First-principles data

CaF2 (space group Fm-3m), interstitial Ag, in the lowest form on its migration path | r2SCAN (remark: depends on the cell's size; not checked against measurements) | elastic dipole P at charge +1, Fermi level at the valence band maximum, with P_ij = P δ_ij (positive for expansion of the host): 9.4 eV
zinc-blende InP (space group F-43m), Re on In's site, in its lowest form at each charge | HSE06 | elastic dipole P at charge +2, Fermi level at the valence band maximum, with P_ij = P δ_ij (positive for expansion of the host): -2.9 eV
fcc Ag, magnesium-vacancy pair (Mg_Ag–V_Ag), at the lowest point of the migration energy curve | PBEsol (remark: this method missed its lab check) | elastic dipole P, with P_ij = P δ_ij (positive for expansion of the host): -3.3 eV